DFT results

rev-vdW-DF2//r2SCAN+rVV10 predicts that the etch step Cl2(g) → Cl (on its neighbour Si) + Cl (on the site's own Si), with the surface's Si-Si (the named bond) parted (the first reaction of Cl2 near the Si-Si dimer bond of (*Si)2(*SiH)SiH) on Si(100)-(2×1), with one H on each dimer atom (1.18 nm² cell) (remark: not checked against measurements) has a pre-reaction adsorption energy, negative for a bound state of -0.20 eV and a ΔE<sub>rxn</sub> (separated reactants → product) of -3.24 eV.
r2SCAN-D4/SMD//B3LYP-D4 gives Ge-Ge bond cleavage in GeH(GeH<sub>3</sub>)F-GeH<sub>3</sub> (a cluster model of germanium) by HF<sub>2</sub>⁻ in aqueous solution (3 added explicit waters, c(etchant) = 1 mol/L, along the associative path) (remark: this method missed its lab check; ωB97M-V's barriers for Ge and SiGe are far above those from measured etch rates) a Δ‡G at 25 °C (greatest increase from the reactants or any preceding local minimum) of 132.2 kJ mol⁻¹ and a log₁₀(k<sub>TST</sub>/s⁻¹) per bond (25 °C, [etchant] = 1 M) of -10.4.
DFT-r2SCAN predicts that a single In impurity atom in glassy SiO<sub>2</sub> with 1 OH group to 6 Si (q = +1, mean over supercells) (remark: the glass is a bond-switching model) has an atoms-in-molecules charge of In at the migration TS of 0.91 e, a total magnetization at the diffusion saddle point of 0 μB, a NN distance of In (migration transition state, TS) of 2.49 Å and an E<sub>strain</sub> of the glass (transition state of migration) of 0.61 eV.
one-shot HSE06 on r2SCAN+rVV10 orbitals and geometries predicts that a free-standing (0001) film of 5 cation layers cut from layered hexagonal (P63/mmc) ZnO (indexed on a 3.4 × 3.4 × 4.4 Å cell, bare) (remark: not checked against measurements; the k-mesh can miss a band edge) has a χ (bulk CBM, two-surface average) of 3.95 eV.
r2SCAN+rVV10 predicts that the reaction Si-N + HF → Si-F + H-N of one molecule with one Si-N bond in a-SiBCN (8 at.% H, Si<sub>28</sub>B<sub>24</sub>N<sub>54</sub>C<sub>8</sub>H<sub>10</sub> supercell) (at one 1.86 Å bond picked for a low transition state, with the attacked Si bonded to 3 N and 1 C, and the leaving N to 3 Si at angles of 107° and 119° to the bond, with the molecule beside it, before it reacts) (remark: the glass is a bond-switching model) has a Si–N distance (attacked atom to leaving atom) of 1.91 Å, an internuclear distance r between the attacked silicon and the fluorine of the attacking molecule of 3.59 Å, a d(F_molecule–H_transferred) of 1.01 Å and a leaving N–transferred H separation of 1.53 Å.
rev-vdW-DF2 gives CH3I adsorbed on Mo(111) a shortest adsorbate-to-substrate I–Mo bond distance of 2.89 Å, a C-H bond length of the adsorbed species of 1.09 Å and a C-I bond length of the adsorbed species of 2.28 Å.
r2SCAN-D4//ωB97X-D3(BJ) predicts that dissociative electron attachment to gas-phase Co(CO)<sub>2</sub>(NO) forming NO⁻ and Co(CO)<sub>2</sub> (remark: not checked against measurements; the double hybrid and the other functionals disagree) has a 0 K thermochemical limit for the reaction of 2.14 eV.
PBE0-D3(BJ) on r2SCAN+rVV10 geometries predicts that the reaction Si-O + H2 → Si-H + H-O of one molecule with one Si-O bond in SiO<sub>2</sub> in the amorphous state (scission of a representative 1.62 Å bond, with 4 O around the attacked silicon and 2 Si subtending 139° at the leaving oxygen) (remark: a learned potential made the glass; the highest of 2 saddles) has a calculated HOMO–LUMO gap of the transition-state cell at Γ of 6.78 eV.
r2SCAN-D4/SMD//B3LYP-D4 with no outer waters gives the aqueous conversion of [Zr(C2H4NO2)(OH)3(H2O)] (distorted octahedral, singlet, ligand bound by 1 amine N and 1 carboxyl O) to [Zr(C2H5NO2)(OH)4(H2O)] (octahedral, singlet, ligand bound by 1 carboxyl O, protonated at amine N) (balanced by liquid water; ligand, in any protonation state: glycinate) (remark: not checked against measurements) a standard Gibbs energy difference (products − reactants) at 25 °C of 12.1 kJ mol⁻¹.
DFT-r2SCAN gives a Ga atom (bonded to 5 O at 1.83 to 2.21 Å) in low-density amorphous InGaZnO<sub>4</sub> (4.75 g/cm³) (quenched sample no. 7, free of defects) (remark: such values missed their lab check; a learned potential made the glass) a ⁷¹Ga quadrupole coupling C_Q (eQV_zz/h) of -27.1 MHz and an EFG asymmetry parameter η of 0.81.
binary-encounter-Bethe (BEB) theory on Hartree-Fock orbitals with an ωB97M-V threshold gives gaseous CuF (name: copper monofluoride) (remark: not checked against measurements; its ionization threshold is unsure; Hartree-Fock's electronic state may differ from DFT's) a total ionization cross section at an incident electron energy of 100 eV of 4.38 Å², a total ionization cross section at an incident electron energy of 200 eV of 4.34 Å², a total ionization cross section at an incident electron energy of 500 eV of 3.19 Å² and a total ionization cross section at an incident electron energy of 1000 eV of 2.15 Å².
r2SCAN-D4//rev-vdW-DF2 gives solid Ga(C14H28NSi3)(Et)2 (C14H28NSi3 has SMILES C[Si](C)(C)[C-]([Si](C)(C)C)[Si](C)(C)c1ccccn1) (molecular solid, P-1, 2 f.u. per primitive cell, assumed isostructural with the aluminum analogue) (remark: the same calculation in rev-vdW-DF2 missed its lab check on differences between like compounds) a static sublimation energy without vibrational contributions of 122.8 kJ mol⁻¹, a sublimation enthalpy at 298 K, estimated as the static lattice energy magnitude minus 2RT of 117.8 kJ mol⁻¹ and a D4 contribution to ΔE<sub>sub</sub> (static) of 84.8 kJ mol⁻¹.